First-principles data

1. amorphous phase of In-Ga-Zn-O with 3:2:1 cation stoichiometry, H atom (of a hydroxyl; nearest O at 0.987 and 1.75 Å; its O has Ga at 1.93 Å (which has 5 O), In at 2.23 Å (6 O)) at interstitial H (charge +1; as a hydroxyl; nearest metals Ga at 2.4 Å, In at 2.6 Å, Ga at 2.7 Å, Ga at 3.1 Å and Ga at 3.2 Å): LAK on r2SCAN geometries (remark: such values missed their lab check, which had only other elements; a learned potential made the glass; includes a lasting rearrangement of the glass) ²H C_Q 0.224 MHz, EFG asymmetry parameter η 0.10
2. amorphous phase of In-Ga-Zn-O with 2:1:3 cation stoichiometry, H atom (of a hydroxyl; nearest O at 0.971 and 2.17 Å; its O has Zn at 1.94 Å (which has 4 O), Zn at 2.08 Å (4 O)) at an O vacancy holding two H (charge +2; as one H on metal and a hydroxyl; the missing O was bonded to 4 In; nearest metals In at 2.2 Å, In at 2.2 Å, In at 2.5 Å, Zn at 3.0 Å and In at 3.1 Å): HSE06 on r2SCAN geometries (remark: such values missed their lab check, which had only other elements; a learned potential made the glass; includes a lasting rearrangement of the glass) ²H C_Q 0.284 MHz, EFG asymmetry parameter η 0.04
3. amorphous Ga-Zn oxide (Ga:Zn = 2:1), H atom (of a hydroxyl; nearest O at 0.990 and 1.65 Å; its O has Ga at 1.89 Å (which has 4 O), Zn at 2.09 Å (4 O), Zn at 2.45 Å (5 O)) at interstitial H (charge -1; as a hydroxyl; nearest metals Ga at 2.2 Å, Ga at 2.2 Å, Zn at 2.4 Å, Ga at 2.9 Å and Ga at 3.1 Å): HSE06 on r2SCAN geometries (remark: such values missed their lab check, which had only other elements; a learned potential made the glass; metals trap two of the electrons) ²H C_Q 0.210 MHz, EFG asymmetry parameter η 0.13
4. amorphous ternary oxide containing gallium and zinc in a mole ratio of 5 to 1, H atom (of a hydroxyl; nearest O at 0.997 and 1.68 Å; its O has Ga at 2.08 Å (which has 6 O), Zn at 2.08 Å (3 O), Ga at 2.18 Å (5 O)) at interstitial H (charge -1; as a hydroxyl; nearest metals Zn at 2.2 Å, Ga at 2.6 Å, Ga at 2.7 Å, Ga at 2.8 Å and Ga at 2.9 Å): HSE06 on r2SCAN geometries (remark: such values missed their lab check, which had only other elements; a learned potential made the glass; metals trap two of the electrons; includes a lasting rearrangement of the glass) ²H C_Q 0.201 MHz, EFG asymmetry parameter η 0.06
5. amorphous phase of In-Ga-Zn-O with 1:2:1 cation stoichiometry, H atom (neighbours Ga at 1.62 Å (which has 3 O), Zn at 1.90 Å (4 O); nearest O at 2.62 and 2.65 Å) at an O vacancy holding two H (charge +2; as one H on metal and a hydroxyl; the missing O was bonded to 2 Ga and 1 Zn; nearest metals Ga at 1.7 Å, Zn at 2.1 Å, Ga at 2.9 Å, Ga at 3.1 Å and Zn at 3.3 Å): DFT-r2SCAN (remark: such values missed their lab check, which had only other elements; a learned potential made the glass; includes a lasting rearrangement of the glass) ²H C_Q 0.076 MHz, EFG asymmetry parameter η 0.11
6. amorphous ternary oxide containing indium and zinc in a mole ratio of 5 to 1, H atom (neighbours In at 1.81 Å (which has 4 O), In at 2.09 Å (5 O); nearest O at 2.42 and 2.65 Å) at an O vacancy holding two H (charge +2; as one H on metal and a hydroxyl; the missing O was bonded to 3 In; nearest metals In at 1.9 Å, In at 2.2 Å, In at 2.7 Å, In at 3.1 Å and In at 3.3 Å): DFT-r2SCAN (remark: such values missed their lab check, which had only other elements; a learned potential made the glass) ²H C_Q 0.049 MHz, EFG asymmetry parameter η 0.26
7. amorphous ternary oxide containing gallium and zinc in a mole ratio of 1 to 1, H atom (of a hydroxyl; nearest O at 1.013 and 1.57 Å; its O has Ga at 1.83 Å (which has 4 O), Ga at 1.92 Å (5 O)) at interstitial H (charge +1; as a hydroxyl; nearest metals Zn at 2.5 Å, Ga at 2.5 Å, Ga at 2.5 Å, Ga at 2.6 Å and Zn at 2.8 Å): DFT-r2SCAN (remark: such values missed their lab check, which had only other elements; a learned potential made the glass; includes a lasting rearrangement of the glass) ²H C_Q 0.162 MHz, EFG asymmetry parameter η 0.16
8. amorphous ternary oxide containing indium and zinc in a mole ratio of 1 to 3, H atom (of a hydroxyl; nearest O at 1.005 and 1.64 Å; its O has Zn at 2.04 Å (which has 4 O), Zn at 2.07 Å (4 O), In at 2.31 Å (6 O)) at interstitial H (charge +1; as a hydroxyl; nearest metals Zn at 2.2 Å, Zn at 2.5 Å, In at 2.7 Å, In at 2.8 Å and Zn at 2.8 Å): HSE06 on r2SCAN geometries (remark: such values missed their lab check, which had only other elements; a learned potential made the glass) ²H C_Q 0.185 MHz, EFG asymmetry parameter η 0.04
9. amorphous In-Ga oxide (In:Ga = 2:1), H atom (of a hydroxyl; nearest O at 0.986 and 2.37 Å; its O has In at 2.09 Å (which has 6 O), In at 2.32 Å (6 O), In at 2.39 Å (7 O)) at interstitial H (charge -1; as a hydroxyl; nearest metals In at 2.1 Å, In at 2.4 Å, In at 2.4 Å, In at 2.7 Å and In at 2.8 Å): LAK on r2SCAN geometries (remark: such values missed their lab check, which had only other elements; a learned potential made the glass; the structure isn't a minimum in HSE06; it may ionize in a larger cell; metals trap two of the electrons, and in HSE06 such forms are almost never as stable as charge +1) ²H C_Q 0.234 MHz, EFG asymmetry parameter η 0.09
10. amorphous ternary oxide containing indium and gallium in a mole ratio of 1 to 5, H atom (neighbours Ga at 1.71 Å (which has 4 O), Ga at 1.76 Å (4 O); nearest O at 2.31 and 2.44 Å) at interstitial H (charge -1; as H on metal; nearest metals Ga at 1.7 Å, Ga at 1.8 Å, Ga at 2.7 Å, Ga at 3.2 Å and Ga at 3.2 Å): LAK on r2SCAN geometries (remark: such values missed their lab check, which had only other elements; a learned potential made the glass; usually not the lowest form at this charge) ²H C_Q -0.044 MHz, EFG asymmetry parameter η 0.82